optB88-vdW//r2SCAN+rVV10 run on pristine TiN(100), reaction MoOF4 → MoOF3* + F*, 1.16 nm² supercell (remark: r2SCAN+rVV10 missed its lab check on barriers) finished: activation energy from the adsorbed state = 0.93 eV, saddle-point energy relative to the isolated reactants = -3.55 eV
PBEsol on HSE06 geometries run on low quartz (SiO2), native oxygen interstitial, charge +1, spin 1/2, about C1 symmetry, nucleus: Si with 4 O at 1.60 to 1.63 Å, 4.03 Å from the atom with the most spin finished: Voronoi atomic spin population ρ = 0.000 electrons
RPBE run on PH3 on the bare Ta-terminated θ-TaN(0001) surface, coverage 1.12 per nm², reacted: split into PH (on Ta) and 2 × H (on Ta), 2 P-H bonds opened (remark: the same calculation in r2SCAN+rVV10 missed its lab check; the surface is metastable, as it has a lower form; other products may be lower) finished: reaction energy for chemisorption from the gas, with reaction at the surface (negative = exothermic) = -4.59 eV
r2SCAN+rVV10 run on wurtzite AlN with Zn on 8.33% of the cation sites and Hf on 8.33% of the cation sites, (0001) film at -2% biaxial strain, one quasi-random Al40Zn4Hf4N48 cell finished: average QTAIM atomic charge of Al = 2.50 e, average QTAIM atomic charge of Zn = 1.09 e, average QTAIM atomic charge of Hf = 2.31 e, average QTAIM atomic charge of N = -2.37 e
r2SCAN+rVV10 run on Ga-substituted wurtzite AlN (66.7% cation-site substitution), cell and ions relaxed to zero stress, single Ga32Al16N48 SQS cell (remark: this method missed its lab check) finished: ion-clamped dielectric constant perpendicular to c = 4.93, ε_∞ parallel to c = 5.09
ωB97M-V//r2SCAN+rVV10 run on hydroxylated m-ZrO2(-111) with 4.5 bridging OH/nm², bis(ethylcyclopentadienyl)ruthenium adsorbed on a full inhibitor layer of acetic acid (bound by AcOH + OH* → C2H3O2* + H2O; 4.5 per nm²), less one molecule per cell,, 1.33 nm² supercell (remark: not checked against measurements) finished: molecular E_ads, negative for exothermic adsorption = -1.33 eV
DFT (PBEsol) run on (0001) surface of GaN with three quarters of the outermost gallium atoms bonded to NH2 and the remainder to NH3, band of the N-H stretch of hydrogen-bonded NH3 bonded to Ga (the 3rd highest in wavenumber of 3 such; 3 modes per cell), cell area 1.0 nm² (remark: the slab has an unscreened polarization field) finished: intensity-weighted harmonic frequency ΣI_iω_i/ΣI_i = 2834 cm-1
r2SCAN+rVV10 run on anatase TiO2(101), initially without adsorbates, modified by swapping 7.8 O per square nanometre for 2 F apiece, 1.16 nm² surface cell (remark: a rebuilt layer, which a real surface needn't reach) finished: mean net Bader charge before modification, lifted surface Ti atoms bonded to 6 added F atoms = 2.33 e, mean net Bader charge after modification, lifted surface Ti atoms bonded to 6 added F atoms = 2.48 e
r2SCAN+rVV10//rev-vdW-DF2 run on Ru(chd) adsorbed on Al-terminated RuAl(100) precovered with 9.3 Al per nm², 1.07 nm² cell, chd: 1,3-cyclohexadiene (remark: the same calculation in rev-vdW-DF2 missed its lab check on clean surfaces) finished: ΔE_f (vs. Ru(s), CH4(g), H2(g)) = 4.55 eV, adsorption energy relative to that on the clean surface (positive = destabilized) = -1.72 eV
r2SCAN + T-matrix run on 3C-SiC (F-43m), interstitial Zn, charge +2 (remark: not checked against measurements; the defect's scattering is probably a little low; a weak resonance can come from the cell's size) finished: frequency of resonant phonon scattering = 5.2 THz
r2SCAN meta-GGA run on amorphous InGaZnO_x (In/Ga/Zn molar ratio 3/1/1), Ga atom (bonded to 4 O; 3.37 Å from the defect) at an O vacancy holding one H (charge -1; as H on metal; the missing O was bonded to 2 In and 2 Zn; nearest metals Zn at 2.0 Å, In at 2.3 Å, In at 2.4 Å, Ga at 2.5 Å and Zn at 2.6 Å) (remark: not checked against measurements; a learned potential made the glass; it may ionize in a larger cell; metals trap two of the electrons, and in HSE06 such forms are almost never as stable as charge +1; without the cell's charged background, about 0.2 eV higher per unit of positive charge; with the core hole its sign may differ) finished: Ga 1s XPS binding energy shift (initial-state approximation) referenced to the mean of all Ga sites in the defect-free film = 0.04 eV, Ga 1s binding energy shift without final-state effects, relative to the same atom in the absence of the defect = -0.05 eV
HSE06 hybrid DFT run on P42/nmc Hf0.5Zr0.5O2 containing 12.5 cation% Al, 6.25 cation% Ge and compensating vacancies on 3.12% of O sites, cell and ions relaxed to zero stress, single Hf13Zr13Al4Ge2O62 SQS cell (remark: the same calculation in r2SCAN+rVV10 missed its lab check; the tetragonal cell is distorted, and is tetragonal only on average) finished: orientationally averaged static dielectric constant, clamped cell = 25.1, lowest principal static dielectric constant at constant strain = 19.7, intermediate principal static dielectric constant at constant strain = 24.4, highest principal component of the static clamped-strain permittivity = 31.1
ωB97M-V/C-PCM//B3LYP-D4 run on water-induced Si–Si bond scission in the Si(SiH3)2(OH)-SiH3 cluster model of silicon in aqueous solution, neat H₂O, associative path, 3 added explicit H₂O (remark: this method missed its lab check) finished: complexation free energy at 25 °C (reactant complex minus separated reactants) = 14.8 kJ mol⁻¹, ΔG_TS1 vs. isolated reactants (Si–O bond making plus 2 H transfers, T = 25 °C) = 102.3 kJ mol⁻¹, ΔG of the adduct intermediate with respect to the separate reactants at 25 °C = 104.2 kJ mol⁻¹, second transition-state free energy at 25 °C for silicon–silicon bond cleavage with 2 hydrogen transfers, referenced to infinitely separated reactants = 115.5 kJ mol⁻¹, Gibbs energy ΔG of the post-reactive complex relative to the reactants at infinite separation (25 °C) = -73.1 kJ mol⁻¹
r2SCAN+rVV10 run on amorphous carbon-doped silicon oxide (SiCOH) with a methyl/Si molar ratio of one third (represented by Si30C10O55H30), reaction Si-CH3 + HCl → Si-Cl + CH4 of one molecule with one Si-CH3 bond, molecule in place before attack on Si with 3 O and 1 C ligands, at one bond of length 1.84 Å selected for a low TS, leaving C attached to 3 H and 1 Si at 110°, 111° and 112° relative to the bond (remark: the glass is a bond-switching model) finished: Si–C distance for the scissile bond (attacked to departing atom) = 1.83 Å, Si(attacked)–Cl(molecule) distance = 5.30 Å, distance between the Cl of the molecule and the transferred H = 1.29 Å, leaving C–transferred H separation = 3.22 Å
r2SCAN+rVV10 run on hydroxylated α-Al2O3(0001) surface (15.3 bridging OH nm⁻²), reaction O-SiMe3* + TiCl4 → O-TiCl3* + SiMe3Cl (inhibitor's displacement; following O-H* + SiMe3(NMe2) → O-SiMe3* + HNMe2; the grafted Si is bonded to one O of the surface), 1.37 nm² surface cell (remark: not checked against measurements; other bonds change too) finished: overall reaction energy, from separated reactants to separated products = 0.59 eV, reaction energy to the adsorbed product state, referenced to the separated reactants, before desorption = -0.05 eV, desorption energy of the gaseous product = 0.65 eV
optB88-vdW//r2SCAN+rVV10 run on W(110) (clean surface), reaction [C5H14NSi]* + AlMe3 → Me* + [C5H14NSi]AlMe2* (AlMe3 = trimethylaluminium) at a full inhibitor layer of (dimethylamino)trimethylsilane (bound by SiMe3(NMe2) → SiC5H14N* + ½ H2; 2.0 per nm²), 1.48 nm² supercell (remark: not checked against measurements; from a constrained structure, not a true saddle) finished: saddle-point energy relative to the isolated reactants = -0.45 eV, activation energy from the adsorbed state = 0.12 eV
rev-vdW-DF2 on r2SCAN+rVV10 geometries run on InSe monolayer, free-standing, with one top-side Se point vacancy and one Mn atom (remark: not checked against measurements; a trap on the path costs more to leave; from below, a trap on the path costs more to leave; leaving the opening costs more; this method shows no barrier at that structure) finished: E_b(bottom→top) through the sheet, referenced to the landing site = -0.01 eV
HSE06 hybrid DFT run on α-GeSe (Pnma), tungsten on the germanium site (remark: this charge state isn't settled) finished: nearest-neighbour W–Se distance, charge state +1 = 2.55 Å, distance of the W atom from the lattice site, charge +1 = 0.86 Å, nearest-neighbour W–Se distance, charge state 0 = 2.56 Å, distance of the W atom from the lattice site, charge 0 = 0.94 Å, nearest-neighbour W–Ge distance, charge state -1 = 2.51 Å, distance of the W atom from the lattice site, charge -1 = 0.96 Å
r2SCAN+rVV10 run on AlN (wurtzite), Ca content 4.17% and Zr content 4.17% of cation sites, cell and ions relaxed to zero stress, single Al44Ca2Zr2N48 SQS cell (remark: this method missed its lab check) finished: electromechanical coupling factor kt² = 9.1 %
ωB97M-V/C-PCM//B3LYP-D4 run on the aqueous cleavage of the Si-Ge bond of SiH2F-GeH3 (a cluster model of SiGe) by OH⁻, 3 further explicit waters, etchant at 1 mol/L, associative path (remark: this method missed its lab check; no saddle was found, so a constrained structure stands in for it; in ωB97M-V/SMD it lies below a neighboring minimum, so is no barrier from that side) finished: Gibbs free energy difference ΔG at 25 °C of transition state 1 (Si-O formation accompanied by H transfer) with respect to the sum of the isolated reactants = 38.3 kJ mol⁻¹
DD-r2SCAN run on monoclinic HfO2 (P21/c), lanthanum on the hafnium site, lowest-energy configuration for each charge state (remark: the supercell may bias an open shell's anisotropy; not checked against measurements) finished: P_min (q = 0), lowest principal value of the elastic dipole tensor P_ij (P > 0 for expansion) = 13.4 eV, intermediate principal elastic dipole component, charge 0 (sign convention: positive = expansive) = 18.4 eV, largest principal value of the elastic dipole tensor in charge state 0 (positive for lattice expansion) = 26.9 eV
rev-vdW-DF2 run on Rh(acac)3 on Rh(111) precovered with 5.1 × 10¹⁴ O atoms/cm², 1.57 nm² cell, acac: acetylacetonate finished: total net Bader charge summed over the adsorbate atoms = -0.42 e, ΔΦ (after minus before adsorption) = -1.75 eV, maximum harmonic vibrational wavenumber of the adsorbate = 3113 cm-1
LAK on r2SCAN geometries run on amorphous InGaZnO_x (In/Ga/Zn molar ratio 5/1/3), In atom (bonded to 5 O at 2.10 to 2.15 Å), defect-free quenched configuration #1 (remark: such values missed their lab check, which had only other elements; a learned potential made the glass) finished: ¹¹⁵In nuclear quadrupole coupling constant (C_Q) = -148 MHz
LAK on r2SCAN geometries run on amorphous oxide of In and Ga in the atomic ratio 1:1, O atom (bonded to 1 In and 2 Ga; 3.33 Å from the defect) at interstitial H (charge -1; as a hydroxyl; nearest metals Ga at 2.5 Å, In at 2.6 Å, Ga at 2.8 Å, In at 3.2 Å and In at 3.3 Å) (remark: such values missed their lab check; a learned potential made the glass; metals trap two of the electrons, and in HSE06 such forms are almost never as stable as charge +1) finished: ¹⁷O quadrupole coupling C_Q (eQV_zz/h) = 4.17 MHz
scalar-relativistic Hartree-Fock run on an isolated pair of neutral Si and Ru atoms, lowest electronic state found, relative to the separate atoms (remark: not checked against measurements) finished: pair potential V(r) at r = 0.2 Å = 11126.6 eV, pair potential V(r) at r = 0.25 Å = 6815.8 eV, pair potential V(r) at r = 0.3 Å = 4471.5 eV, pair potential V(r) at r = 0.35 Å = 3111.6 eV, pair potential V(r) at r = 0.4 Å = 2228.7 eV, pair potential V(r) at r = 0.45 Å = 1594.6 eV
r2SCAN+rVV10 run on polar orthorhombic (Pca21) Hf0.5Zr0.5O2 with La on 6.25% of the cation sites and compensating vacancies on 1.56% of the O sites, (001) layer strained biaxially by 0%, random alloy modelled by a single Hf15Zr15La2O63 SQS, no domain walls, long axis as 1 and polarization direction as 3, fluorite taken as the nonpolar reference (remark: not checked against measurements) finished: effective piezoelectric coefficient d33,f of a clamped film along the film normal = -4.35 pm/V
r2SCAN meta-GGA run on underdense amorphous InGaZnO4 of density 5.24 g/cm³, O atom (bonded to 1 In and 2 Ga; 3.45 Å from the defect) at an O vacancy holding one H (charge +1; as H on metal; the missing O was bonded to 2 Ga and 1 Zn; nearest metals Ga at 1.8 Å, Zn at 2.0 Å, Ga at 2.7 Å, Zn at 3.1 Å and Zn at 3.6 Å) (remark: not checked against measurements; a learned potential made the glass; without the cell's charged background, about 0.2 eV higher per unit of positive charge; with the core hole its sign may differ) finished: O 1s XPS binding energy shift (initial-state approximation) referenced to the mean of all O sites in the defect-free film = 0.55 eV, O 1s binding energy shift without final-state effects, relative to the same atom in the absence of the defect = 0.07 eV
scalar-relativistic LDA run on Co–Tc pair (neutral atoms, isolated), lowest electronic state found, head-on collision, vs. center-of-mass energy (remark: not checked against measurements) finished: internuclear separation at closest approach for E = 1000 eV = 0.599 Å, internuclear separation at closest approach for E = 3000 eV = 0.422 Å
optB88-vdW//rev-vdW-DF2 run on Al(N(CH3)2)2Cl adsorbed on Al-terminated Al3Ti(110) (remark: the same calculation in rev-vdW-DF2 missed its lab check on binding energies) finished: harmonic Gibbs free energy of adsorption at 10 Pa and 200 °C = -1.26 eV, harmonic Gibbs free energy of adsorption at 10 Pa and 300 °C = -0.94 eV, harmonic Gibbs free energy of adsorption at 10 Pa and 400 °C = -0.63 eV
r2SCAN meta-GGA run on cubic InP (F-43m), [100] tensile test at a constant confining pressure of 4 GPa, other stresses relaxed, stress and strain measured from the hydrostatically compressed state (remark: past the first instability in r2SCAN) finished: dilatation at 27.5% applied strain in tension = 9.2 %, dilatation at 30% applied strain in tension = 9.9 %, dilatation at 32.5% applied strain in tension = 10.1 %, dilatation at 35% applied strain in tension = 9.9 %, dilatation at 37.5% applied strain in tension = 8.5 %
HISS run on a regular As-As bond near the interface of Al2O3 on As-terminated In0.5Ga0.5As(001), 1.2 Å into the In0.5Ga0.5As from interface 1, the upper As-terminated (001) face of In0.5Ga0.5As against Al2O3, total charge 0, reaction: among the atoms of As-As + HF, a step that breaks As-As, Al-O and F-H and forms As-As, As-H, Al-F and Al-F (remark: one path at one site in one model; a more direct path may be much lower; an end point may not be fully relaxed; not checked against measurements) finished: forward reaction barrier = 0.24 eV, reverse reaction barrier = 2.01 eV
PW6B95-D3(BJ)//ωB97X-D3(BJ) run on encounter complex for gas-phase conversion of Pt(CH3)2(CO)2 and AlCl3 into Pt(CH3)Cl(CO)2 and Al(CH3)Cl2 by ligand exchange, spin multiplicity 1 (remark: not checked against measurements) finished: ΔH_298 with respect to the isolated reactants = -75.7 kJ mol⁻¹